DFT results

Be2ZnHgS4 (Pm) was studied in DFT (PBEsol), where its polycrystalline longitudinal elastic wave velocity vl equals 5.221 km s⁻¹, its transverse wave speed cT in a polycrystalline solid equals 2.838 km s⁻¹ and its Debye temperature ΘD from the average sound velocity equals 361.7 K. Fe4PdNi5 (Pmmm) was studied in DFT (PBEsol), where its polycrystalline longitudinal elastic wave velocity vl equals 6.051 km s⁻¹, its transverse wave speed cT in a polycrystalline solid equals 3.187 km s⁻¹ and its Debye temperature ΘD from the average sound velocity equals 474.0 K. HfCoNiIn (F-43m) was studied in PET-OMat-S (machine-learned potential), where its polycrystalline longitudinal elastic wave velocity vl equals 4.479 km s⁻¹, its transverse wave speed cT in a polycrystalline solid equals 2.305 km s⁻¹ and its Debye temperature ΘD from the average sound velocity equals 308.9 K. Co5NiGa6 (Cmmm) was studied in DFT (PBEsol), where its polycrystalline longitudinal elastic wave velocity vl equals 5.369 km s⁻¹, its transverse wave speed cT in a polycrystalline solid equals 2.437 km s⁻¹ and its Debye temperature ΘD from the average sound velocity equals 361.8 K. MnRuCoSi (F-43m) was studied in MACE-MPA-0 (machine-learned potential), where its polycrystalline longitudinal elastic wave velocity vl equals 6.492 km s⁻¹, its transverse wave speed cT in a polycrystalline solid equals 3.538 km s⁻¹ and its Debye temperature ΘD from the average sound velocity equals 510.3 K. ZrSe2 (Fd-3m) was studied in PET-OMAD-S (machine-learned potential), where its polycrystalline longitudinal elastic wave velocity vl equals 3.533 km s⁻¹, its transverse wave speed cT in a polycrystalline solid equals 2.074 km s⁻¹ and its Debye temperature ΘD from the average sound velocity equals 234.7 K. Within DFT (PBEsol), Li2B2SeS3 (C2) is found to have a polycrystalline longitudinal elastic wave velocity vl of 6.311 km s⁻¹, a transverse wave speed cT in a polycrystalline solid of 3.484 km s⁻¹ and a Debye temperature ΘD from the average sound velocity of 467.1 K. MgZn3Ga2P2N8 (P1) was studied in DFT (PBEsol), where its polycrystalline longitudinal elastic wave velocity vl equals 7.801 km s⁻¹, its transverse wave speed cT in a polycrystalline solid equals 4.339 km s⁻¹ and its Debye temperature ΘD from the average sound velocity equals 653.4 K.